| Formula | Case | Functional | Remark | Energy of co-adsorption of both molecules prior to reaction (exothermic negative) [eV] | Reaction energy from separated reactants to separated products [eV] | E(adsorbed products) − E(separated reactants) [eV] | Total desorption energy of the two gaseous products [eV] |
|---|---|---|---|---|---|---|---|
| hydroxylated (0001) surface of α-quartz SiO$_2$ with 9.7 geminal Si-OH groups per nm² | etch step (*O)2SiF(OH) + HF(g) + H2O(g) → (*O)2SiF2 + H2O(g) + H2O(g) (HF replacing OH, with H2O as the proton's relay), lateral cell size: 1.44 nm² | HSE06-D3(BJ)//r²SCAN+rVV10 with a ωB97M-V cluster correction | not checked against measurements | -0.97 | 0.11 | -0.95 | 1.06 |